Calculations on the (100) surface of LiSr2RuO6 (I4/m) (10.9 Å film) with r2SCAN yield a net magnetic moment of 0.10 μB/atom.
With PBEsol, we obtain for the (001) NiFe2Se4 surface (#12) (film thickness 15.6 Å) a net magnetic moment of 0.40 μB/atom.
Calculations on the (001) Cs2IrOCl5 surface (#63) (film thickness 17.3 Å) with HISS yield a net magnetic moment of 0.22 μB/atom.
Calculations on a (0001) film of Co (about 10 Å thick) with PBEsol yield a net magnetic moment of 1.59 μB/atom.
Calculations on SrRh2O6 (P-31m) with PBEsol yield a net magnetic moment of 0.05 μB/atom.
With PBEsol, we obtain for Fe3PbGe2 (P6/mmm) a net magnetic moment of 0.59 μB/atom.
Calculations on the (110) VMnCoSi surface (#216) (film thickness 7.9 Å) with r2SCAN (remark: doubtful) yield a net magnetic moment of 0.13 μB/atom.
With r2SCAN, we obtain for ErAu4 (I4/m) a net magnetic moment of 0.58 μB/atom.